crystal & symmetry & case & theory & remark & result \\
\hline
Ga$_{9}$ZnMg$_{2}$ & P4/mmm & tin-on-gallium substitution (site 3 of 4), on 1 of 18 sublattice sites & r2SCAN meta-GGA & doubtful: the cells may differ in a second way, such as a distortion that only some of them made, so their differences needn't come from the stated change & substitutional energy 0.3 eV \\
Cr$_{2}$W$_{3}$VB$_{4}$ & C2 & neutral tungsten vacancy defect (site 1 of 2), simulation box of 30 atoms & DFT (PBEsol) & doubtful: it relaxed to a cell whose proportions differ from the given one's by over 8% & electronic DOS in a window of about ±0.4 eV centered on the Fermi energy 0.483 states/eV per atom \\
Y4Ni3RuGa & Cm & - & r2SCAN meta-GGA & - & ρ 6.639 g/cm3; mean nearest-neighbour distance 2.633 angstrom; length of lattice vector a 10.22 angstrom; cell parameter along the b axis 4.116 angstrom; unit cell dimension c 8.888 angstrom; cell angle beta (conventional cell) 110.0 ° \\
BiScO$_{3}$ & Pnma & (100) slab, film thickness 5.8 Å & SOGGA & doubtful: it includes the strain energy of another functional's geometry & specific surface energy 0.9 J m⁻² \\
Mg3Pd2Ag3 & P-62m & neutral Mg vacancy, 24-atom cell & r2SCAN+rVV10 & - & electronic DOS in a window of about ±0.4 eV centered on the Fermi energy 0.303 states/eV per atom \\
Au3Zn & P-6m2 & - & HSE06 hybrid DFT & doubtful: it includes the strain energy of another functional's geometry & enthalpy of formation -0.1 eV/atom \\
ordered Hg$_{0.6}$Zn$_{0.4}$Se & Cm & cadmium-on-mercury substitution (site 2 of 3), on 1 of 9 sublattice sites & HSE06 hybrid DFT & - & theoretical maximum gap around the Fermi energy 0.736 eV; theoretical electronic gap between occupied and empty levels 0.736 eV \\
CuGeO$_{3}$ & - & lithium-on-copper substitution in a sheet, on 1 of 6 sublattice sites & HSE06 hybrid DFT & doubtful & theoretical maximum gap around the Fermi energy 1.771 eV \\
Fe$_{2}$Sr$_{2}$BaO$_{6}$ & I4/mmm & - & DFT (PBEsol) & not the ground state; without LO-TO splitting & ω$_{max}$(Γ) 576 cm^-1 \\
WCoMg$_{2}$O$_{6}$ & R3 & neutral interstitial lithium atom, 40-atom supercell, elemental reference states & OFR2 & doubtful: it includes the strain energy of another functional's geometry & formation enthalpy -0.7 eV \\
RbNaTlBi & R3m & (11-20) surface, 10.6 Å film & SCAN & - & IP 3.0 eV \\
CrMnY$_{4}$Mg$_{2}$B$_{2}$ & I4/mmm & - & DFT-LDA & - & net spin moment 0.4 μB/atom \\